Calculated properties

When rhombohedral V$_2$CrMnSi [R3m] (temperature: 300, mass of: Si, mass: 9.0) is calculated with Boltzmann equation in r2SCAN, with Si's mass set to 9 (remark: without scattering by spins), the b-direction κ$_{ph}$ at 300 K from the Peierls–Boltzmann equation at the r²SCAN level, with one element assigned a different atomic mass is 137.52 W/(m·K) and the phonon thermal conductivity in the c direction at 300 K from the BTE with r2SCAN force constants and one element assigned a different mass is 114.37 W/(m·K).